Simulation summary

| Compound | Space group | Theory | Near-Fermi-level density of states (DOS, window half-width ≈ 0.2 eV) [states/eV per atom] |
|---|---|---|---|
| orthorhombic LiCd9 | Pmmm | HISS | 0.280 |